Simulation summary

Compound  Case  Theory  Remark  0 K bond dissociation energy [eV]
gas-phase dissociation Ge(OH)(OiPr) → Ge(OH) + OiPr  -  B2GP-PLYP-D3(BJ)//ωB97X-D3(BJ)  not checked against measurements  4.14
gas-phase dissociation GaMe2(SH) → GaMe2 + SH  -  CCSD(T)//ωB97X-D3(BJ)  not checked against measurements  3.85
the gas-phase dissociation Ru(CO)4(SMe2) → Ru(CO)4 + Me2S  -  B2GP-PLYP-D3(BJ)//ωB97X-D3(BJ)  not checked against measurements  1.26
gas-phase dissociation InBr3(thf) → InBr3 + THF  thf: tetrahydrofuran  PBE0-D3(BJ)//ωB97X-D3(BJ)  not checked against measurements  1.04
the gas-phase dissociation Cr(CO)6 → Cr(CO)5 + CO  -  B2GP-PLYP-D3(BJ)//ωB97X-D3(BJ)  not checked against measurements  2.05
the gas-phase dissociation NiCpF → NiF + Cp  -  ωB97M-V//ωB97X-D3(BJ)  not checked against measurements  3.56
the gas-phase dissociation Se(OH)(OMe) → Se(OMe) + OH  -  CCSD(T)//ωB97X-D3(BJ)  not checked against measurements  2.90
gas-phase dissociation Rh(acac)2 → Rh(acac) + acac  acac: acetylacetonato  r2SCAN-D4//ωB97X-D3(BJ)  not checked against measurements; a ground state's spin is unsure  4.24
the gas-phase dissociation SbI2 → SbI + I  -  PBE0-D3(BJ)//ωB97X-D3(BJ)  not checked against measurements  2.12
gas-phase dissociation SiH2(iPr) → SiH2 + iPr  -  r2SCAN-D4//ωB97X-D3(BJ)  not checked against measurements  2.53
reaction In(NH3)(g) → In(g) + NH3(g)  -  CCSD(T)//ωB97X-D3(BJ)  not checked against measurements  0.23
the gas-phase dissociation SiF2(OH)2 → SiF(OH)2 + F  -  PBE0-D3(BJ)//ωB97X-D3(BJ)  not checked against measurements  6.77
the gas-phase dissociation AlH2(iPr) → AlH2 + iPr  -  CCSD(T)//ωB97X-D3(BJ)  not checked against measurements  3.05
the gas-phase dissociation CF3CH2CF3 → CF3CH2CF2 + F  parent molecule: 1,1,1,3,3,3-hexafluoropropane  PBE0-D3(BJ)//ωB97X-D3(BJ)  not checked against measurements  5.19
the gas-phase dissociation GaCl2(SMe) → GaCl2 + SMe  -  B2GP-PLYP-D3(BJ)//ωB97X-D3(BJ)  not checked against measurements  3.28
the gas-phase dissociation MoOCl(NMe2) → MoO(NMe2) + Cl  -  r2SCAN-D4//ωB97X-D3(BJ)  not checked against measurements; a ground state's spin is unsure  4.47